{"compound": "amorphous InGaZnO4 of low density (4.75 g/cm³)", "system": "O atom (neighbours Zn at 1.91 Å (which has 4 O), In at 2.07 Å (4 O), In at 2.20 Å (5 O); 2.87 Å from the defect) at an O vacancy (charge 0; the missing O was bonded to 3 In; nearest metals In at 1.8 Å, In at 1.9 Å, In at 2.3 Å, Ga at 3.2 Å and Zn at 3.6 Å)", "method": "HSE06 ΔSCF on r2SCAN geometries", "remark": "not checked against measurements; a learned potential made the glass", "core-level O 1s binding-energy shift (relative to its element's mean in the defect-free film) [eV]": -0.67}
{"compound": "Si–O hydrolysis (cluster: Si(OH)₃-OSi(OH)F₂, model for: SiO₂, reagent and solvent: water)", "system": "associative pathway in pure water, 3 extra explicit H2O", "method": "ωB97M-V/SMD//B3LYP-D4", "remark": "this method missed its lab check; the change with temperature is unreliable", "Gibbs energy barrier at 80 °C (largest rise from the reactants or any minimum reached first) [kJ/mol]": 79.5, "log10 of the Eyring rate per bond in s⁻¹ (80 °C, in pure water)": 1.1, "Gibbs energy barrier at 160 °C (largest rise from the reactants or any minimum reached first) [kJ/mol]": 96.6, "log10 of the Eyring rate per bond in s⁻¹ (160 °C, in pure water)": 1.3}
{"compound": "elementary step SiH₄(ads) + Cl(ads) → SiH₃(ads) + HCl(ads) on CsCl-type RuSi(110) with Ru/Si termination", "method": "harmonic transition-state theory on rev-vdW-DF2", "remark": "this method missed its lab check on barriers; no saddle was found on the path", "log10 of the forward rate constant in s⁻¹ (200 °C, per site at unit coverages)": 6.0, "log10 of the forward rate constant in s⁻¹ (300 °C, per site at unit coverages)": 7.5, "log10 of the forward rate constant in s⁻¹ (400 °C, per site at unit coverages)": 8.6, "log10 of the backward rate constant in s⁻¹ (300 °C, per site at unit coverages)": 13.1}
{"compound": "amorphous InGaO_x (In/Ga = 1/2)", "system": "O atom (bonded to 2 In and 1 Ga at 1.86 to 2.17 Å), pristine, quenched model 2", "method": "r2SCAN with semicore states", "remark": "such values missed their lab check; a learned potential made the glass", "quadrupole coupling C_Q of ¹⁷O [MHz]": -3.68}
{"compound": "dissociative electron capture by gaseous YCl₂I to give YCl₂ + I⁻", "method": "B2GP-PLYP-D3(BJ)//ωB97X-D3(BJ)", "remark": "not checked against measurements", "thermochemical threshold energy at 0 K [eV]": 0.96}
{"compound": "α-quartz silicon(IV) oxide", "system": "point defect F_O, chemical potentials referenced to the elemental phases", "method": "r2SCAN with HSE06 band edges", "remark": "not checked against measurements", "formation energy with Fermi level in mid gap [eV]": 1.25, "most stable charge with Fermi level in mid gap [e]": 1}
{"compound": "B3 aluminium antimonide", "system": "point defect Crᵢ", "method": "r2SCAN+rVV10 with HSE06 band edges", "remark": "a lower state may be missing; spin-orbit coupling matters here, and is left out; less sure for a partly filled d or f shell; a charge may not be stable", "transition level above valence band (+2/+1) [eV]": 0.03, "transition level below conduction band (+2/+1) [eV]": 1.73}
{"compound": "monoclinic gallium sesquioxide", "system": "point defect S_O, lowest-energy configuration for each charge state", "method": "r2SCAN", "remark": "not checked against measurements", "transition level above valence band (+2/0) [eV]": 0.65, "pressure coefficient of the transition level's height above the valence band (+2/0) [meV/GPa]": 3, "pressure coefficient of the transition level's depth below the conduction band (+2/0) [meV/GPa]": 43}
{"compound": "8-formula-unit perovskite SrHfO₃ cell containing 1 Hf in place of Sr and 1 vacant Sr site", "system": "lowest arrangement found, stress-free, space group Pmm2, pseudocubic axes a ≤ b ≤ c", "method": "PBEsol", "remark": "not checked against measurements", "lattice constant a [Å]": 4.007, "lattice constant b [Å]": 4.044, "lattice constant c [Å]": 4.069, "volume per formula unit [Å³]": 65.94, "mean bond angle at the anions that join octahedra [degrees]": 152.9}
{"compound": "gas-phase reaction Ir(acac)3 → Ir(acac)2 + acac", "system": "acac: acetylacetonate", "method": "optB88-vdW//PBE0-D3(BJ)", "remark": "not checked against measurements", "reaction enthalpy at 298 K [kJ/mol]": 309.1}
{"compound": "pseudomorphic V on fcc Co(111)", "method": "PBEsol", "remark": "the same calculation in r2SCAN+rVV10 missed its lab check on wetting; a layer relaxed to another structure in this method", "energy per atom to bury the first monolayer under the substrate's top layer [eV]": -0.35}
{"compound": "initially bare Cu(110), after adsorbing 5.6 F per nm²", "system": "reaction F(g) → F(surface), 0.72 nm² cell", "method": "RPBE//r2SCAN+rVV10", "remark": "r2SCAN+rVV10 missed its lab check", "mean reaction energy (from zero up to this coverage) [eV]": -3.81}
{"compound": "polar orthorhombic Hf₀.₅Zr₀.₅O₂ (space group 29) with a cation-site Si fraction of 3.12%", "system": "stress-free cell, one SQS of composition Zr₁₆Hf₁₅SiO₆₄, uniform +P to -P reversal, polar ↔ spacer layers", "method": "HSE06 on r2SCAN+rVV10 geometries", "remark": "not checked against measurements; may be too low, as this method's own top may lie elsewhere; another path to the same state is lower", "switching barrier [meV per formula unit]": 35.7}
{"compound": "Hf-substituted wurtzite Al₀.₇₅Sc₀.₂₅N (cation-site fraction 6.25%) with compensating cation vacancies (cation-site fraction 2.08%)", "system": "(0001) film, εxx = εyy = +1%, single SQS cell (Al₃₂Sc₁₂Hf₃N₄₈), single ferroelectric domain", "method": "r2SCAN", "remark": "not checked against measurements", "elastic constant C11 [GPa]": 296, "elastic constant C12 [GPa]": 142, "elastic constant C13 [GPa]": 123, "elastic constant C33 [GPa]": 202, "elastic constant C44 [GPa]": 113}
{"compound": "Y-doped rocksalt Al₀.₈₃Sc₀.₁₇N with 12.5% of the cation sites substituted", "system": "fully relaxed Al₃₄Sc₈Y₆N₄₈ supercell, one special quasi-random structure", "method": "PBEsol", "remark": "the same calculation in HSE06 missed its lab check", "theoretical band gap (counting any defect levels) [eV]": 1.23}
{"compound": "gas-phase ligand-exchange reaction WOF₄ + AlH₃ → WH(O)F₃ + AlH₂F", "method": "r2SCAN-D4//ωB97X-D3(BJ)", "remark": "not checked against measurements", "reaction enthalpy at 298 K [kJ/mol]": -44.1}
{"compound": "gas-phase dissociation GaBr3(NCMe) → GaBr3 + MeCN", "system": "NCMe: acetonitrile", "method": "r2SCAN-D4//ωB97X-D3(BJ)", "remark": "not checked against measurements", "bond dissociation energy at 0 K [eV]": 0.84}
{"compound": "O-vacancy center near the dielectric/semiconductor interface of HfO₂/SiO₂/s-Si₀.₇₅Ge₀.₂₅(001) (strained to Si)", "system": "in amorphous SiO₂, 0.1 Å from interface 1, where SiO₂ meets the top (001) surface of Si₀.₇₅Ge₀.₂₅", "method": "HISS", "remark": "one site in one model; one charge is only metastable; the same calculation in HSE06 missed its lab check", "transition level above valence band of Si0.75Ge0.25 (0/-1) [eV]": 3.16, "transition level above valence band of Si0.75Ge0.25 (0/-2) [eV]": 2.37, "transition level above valence band of Si0.75Ge0.25 (-1/-2) [eV]": 1.58}
{"compound": "wurtzite gallium mononitride", "space_group": "P6₃mc, #186", "system": "(Mg_Ga + Hᵢ) complex, net charge 0 e", "method": "r2SCAN", "remark": "such values missed their lab check, which had only other elements", "initial-state Ga 2p binding-energy shift from the perfect crystal (mean over 3 atoms 2.2 Å from the defect's centre) [eV]": 0.39, "initial-state Ga 2p binding-energy shift from the perfect crystal (mean over 3 atoms 4.0 Å from the defect's centre) [eV]": 0.14, "initial-state Ga 2p binding-energy shift from the perfect crystal (one atom 4.6 Å from the defect's centre) [eV]": -0.18}
{"compound": "the Σ75 (7-51)[11-2] symmetric tilt grain boundary in rock-salt TiC", "method": "r2SCAN", "radius of the largest interstitial hole, to the nearest nucleus [Å]": 2.00}
{"compound": "dissociative electron attachment to gas-phase SF₃Cl yielding SF₃⁻ + Cl", "method": "B2GP-PLYP-D3(BJ)//ωB97X-D3(BJ)", "remark": "not checked against measurements", "thermochemical threshold energy at 0 K [eV]": -0.69}
{"compound": "the aqueous cleavage of the Si-O bond of Si(OH)F2-OSiH3 (a cluster model of SiO2) by H3PO4", "system": "3 further explicit waters, etchant at 1 mol/L, associative path", "method": "PBE0-D3(BJ)/SMD//B3LYP-D4", "remark": "this method missed its lab check", "Gibbs energy barrier at 25 °C (largest rise from the reactants or any minimum reached first) [kJ/mol]": 49.0, "log10 of the Eyring rate per bond in s⁻¹ (25 °C, 1 mol/L of etchant)": 4.2}
{"compound": "GaN (P63mc) with Si on 6.25% of the N sites (2.7×10²¹ cm⁻³)", "system": "periodic array of neutral dopants, at the undoped r2SCAN lattice, no spin-orbit coupling", "method": "LAK on r2SCAN geometries", "remark": "not checked against measurements; the valence band edge is ill-defined", "theoretical mean energy of the third-lowest majority-spin impurity band in the gap (above the valence band edge) [eV]": 1.21, "theoretical bottom of the third-lowest majority-spin impurity band in the gap (above the valence band edge) [eV]": 0.63, "theoretical top of the third-lowest majority-spin impurity band in the gap (above the valence band edge) [eV]": 1.74, "filling of the third-lowest majority-spin impurity band in the gap [%]": 81, "share on Si of the third-lowest majority-spin impurity band in the gap [%]": 26, "share on Si's neighbors of the third-lowest majority-spin impurity band in the gap [%]": 32}
{"compound": "the gas-phase dissociation CF3NO → CF3 + NO", "system": "parent molecule: trifluoronitrosomethane", "method": "r2SCAN-D4//ωB97X-D3(BJ)", "remark": "not checked against measurements", "bond dissociation energy at 0 K [eV]": 1.48}
{"compound": "amorphous In-Ga-Zn-O (In:Ga:Zn = 1:3:2)", "system": "O atom (bonded to 1 In, 1 Ga and 1 Zn at 1.87 to 2.05 Å), pristine, quenched model 7", "method": "r2SCAN", "remark": "such values missed their lab check; a learned potential made the glass", "quadrupole coupling C_Q of ¹⁷O [MHz]": 3.55, "field-gradient asymmetry η": 0.49}
{"compound": "the reaction HCO* → CO* + H* on Si-terminated tetragonal WSi2(112)", "method": "r2SCAN+rVV10//rev-vdW-DF2", "remark": "the same calculation in rev-vdW-DF2 missed its lab check", "activation barrier from the adsorbed reactant [eV]": 1.29}
{"compound": "the gas-phase reaction SiI2(CH3)2 → SiI2CH2 + CH4", "method": "CCSD(T)//PBE0-D3(BJ)", "remark": "not checked against measurements", "reaction enthalpy at 298 K [kJ/mol]": 232.7}
{"compound": "hydrogen-covered silicon (001) 2×1 surface", "system": "reaction SiHCl(g) + H* → SiH2Cl* (insertion in a surface bond) at a surface Ge atom next to Ge, A = 2.36 nm² per surface cell", "method": "ωB97M-V//r2SCAN+rVV10", "remark": "not checked against measurements; a lower path may exist", "activation barrier (from the adsorbed state) [eV]": 0.38, "transition-state energy (relative to the separated reactants) [eV]": -0.33, "reverse barrier [eV]": 2.10}
{"compound": "the gas-phase reaction TiH4 + NH3 → TiH3(NH2) + H2", "method": "PBE0-D3(BJ)", "remark": "not checked against measurements; the reactants first form a complex; the barrier from the reactants' complex may be much higher", "activation enthalpy at 298 K (one step, from separated reactants) [kJ/mol]": -45.4, "activation entropy at 298 K and 1 bar (one step, from separated reactants) [J/(mol K)]": -120}
{"compound": "reaction Co(cyclo[CCHCHCHCH])(Cp)* → Co(Cp)* + cyclo[CCHCHCHCH]* on Co/Si-terminated CoSi(100)", "method": "harmonic transition-state theory on rev-vdW-DF2", "remark": "this method missed its lab check on barriers", "log10 of the forward rate constant in s⁻¹ (200 °C)": 4.2, "log10 of the forward rate constant in s⁻¹ (300 °C)": 5.8, "log10 of the forward rate constant in s⁻¹ (400 °C)": 6.9, "log10 of the backward rate constant in s⁻¹ (300 °C, per site at unit coverages)": 2.9}
{"compound": "gaseous FeS2", "system": "name: iron disulfide", "method": "PBE0-D3(BJ)//ωB97X-D3(BJ)", "remark": "not checked against measurements; a ground state's spin is unsure", "vertical ionization energy [eV]": 9.19, "adiabatic ionization energy (the cation is rearranged) [eV]": 7.05, "vertical electron affinity [eV]": 3.20, "adiabatic electron affinity [eV]": 3.56}
{"compound": "SiH₄ on clean NiSi(010) (Pnma setting, b the shortest axis)", "system": "molecular adsorption, coverage 0.89 nm⁻²", "method": "RPBE", "remark": "not checked against measurements; the thin slab distorts; the surface is metastable, as it has a lower form; at best metastable, as a reacted form is lower in r2SCAN+rVV10", "adsorption energy (negative if bound) [eV]": -0.20}